CdCoAl4O8 (F-43m, cubic), on the lattice of CoCuAl4O8 by PBEsol => largest spin moment on one atom 2.408 μB
C10H2CuF12O4 (P-1), at 2 GPa by r²SCAN+D3(BJ) => largest spin moment on one atom 0.660 μB
VCdBr4 (C2/m, monoclinic), spins up-up-down by rVV10 => largest spin moment on one atom 2.477 μB, energy relative to the parallel start -7.239 meV per V atom
Ba2FeIrO6 (P-3m1, trigonal) by PBE+U => largest spin moment on one atom 4.200 μB
Ba3Mn2FeO9 (P3m1, trigonal) by HSE06 => largest spin moment on one atom 3.862 μB
GdVO4 (I41/amd, tetragonal) by DD-RSH-CAM => largest spin moment on one atom 6.920 μB
MnZnGa4O8 (F-43m, cubic) by mBJ => largest spin moment on one atom 4.487 μB
In2MnZnF6 (Fm-3m, cubic), -1% uniaxial strain along [110] by HSEsol => largest spin moment on one atom 4.435 μB
Pb2MnWO6 (C2/m, monoclinic), spins 120° spiral by PBEsol => largest spin moment on one atom 4.329 μB, energy relative to the parallel start -27.65 meV per Mn atom
VSn2Se6 (C2/m, monoclinic), +1% uniaxial strain along [010] by HSE06+D3(BJ) => largest spin moment on one atom 1.449 μB
Cs2RbVF6 (P-1) by r2SCAN => largest spin moment on one atom 1.850 μB
RbCrSe2O8 (P-3), on the lattice of RbCrS2O8 by r2SCAN => largest spin moment on one atom 2.827 μB
UWB4 (Cmmm, orthorhombic) by AM05+SOC (remark: doubtful) => largest spin moment on one atom 0.075 μB
MnCd7SeTe7 (Pmm2, orthorhombic) by mBJ => largest spin moment on one atom 4.285 μB
AlVTa2O8 (I-4, tetragonal) by PBEsol => largest spin moment on one atom 1.695 μB
CuGeF6 (P-31c) by TASK => largest spin moment on one atom 0.819 μB